First-principles data

r2SCAN predicts that ZrTiS2 [Pmma] (1 + 1 superlattice) has an E_f of -1.7 eV/atom. PBEsol gives CdMgSeTe [Cm, no. 8] (2 + 2 superlattice) an E_f of -0.7 eV/atom. PBEsol predicts that AlFe₂Ti [P4/mmm, no. 123] has an E_f of -0.4 eV/atom. HSE06 predicts that LaLuO₃ (lanthanum lutetium oxide) [P2/m, no. 10] (1 + 1 superlattice) has an E_f of -3.5 eV/atom. r2SCAN gives Cs4Cd4P2BiSb [P4mm] (2 + 2 superlattice) an E_f of -0.4 eV/atom. r²SCAN+D3(BJ) gives NbMoS4 [R3m] (2 + 2 superlattice) an E_f of -1.2 eV/atom. SevenNet-l3i5 (machine-learned potential) gives Br₂Cl₄CsRb [P-3m1, no. 164] (3 + 3 superlattice) an E_f of -1.1 eV/atom. PBEsol gives Ga₂K₂O₂STe [Pmm2, no. 25] (3 + 3 superlattice) an E_f of -1.1 eV/atom. WC predicts that BaOSnSr₂ [P4/mmm, no. 123] (remark: doubtful: it includes the strain energy of another functional's geometry) has an E_f of -1.5 eV/atom. r2SCAN gives TlRbLi2TeSe [Pm] (2 + 2 superlattice) (remark: doubtful: it includes the strain energy of another functional's geometry) an E_f of -1.1 eV/atom. LAK gives GaHgInS₄ [I-4, no. 82] (1 + 1 superlattice) (remark: doubtful: it includes the strain energy of another functional's geometry) an E_f of -0.7 eV/atom. HSE06 gives InBr (indium monobromide) [Fm-3m, no. 225] an E_f of -0.7 eV/atom. In the lab, InBr (Cmcm) shows a formation enthalpy of -41.9 kcal/mol (298 K). r2SCAN predicts that CaSb2O4 [C2/m] (remark: doubtful: it includes the strain energy of another functional's geometry) has an E_f of -1.9 eV/atom. optPBE-vdW predicts that Bi₂ClISe₂ [P3m1, no. 156] (1 + 1 superlattice) has an E_f of -0.7 eV/atom. PBEsol gives As₂HgP₂Zn [C2, no. 5] (1 + 1 superlattice) an E_f of 0.0 eV/atom. PBEsol predicts that V4InGaC2 [P-6m2] (1 + 1 superlattice) has an E_f of -0.5 eV/atom.